Computed values

| Crystal | Space group | Functional | Computed direct gap E_g^dir [eV] | experimental value |
|---|---|---|---|---|
| tetragonal magnesium difluoride | - | optB88-vdW | 7.06 | optical gap 11.8 eV (single crystal) |
| dipotassium peroxide (K2O2) | Cmce, No. 64 | GGA-PBE | 2.45 | - |